DFT results

- CoFeGeV [F-43m]: r²SCAN unscreened plasma energy of free electrons 2.01 eV, lowest plasmon 21.53 eV, interband onset 0.41 eV, sunlight absorbed by an opaque piece 42 %, daylight through a 10 nm film 8 %, mean interband ε2 from 800 to 2500 nm 19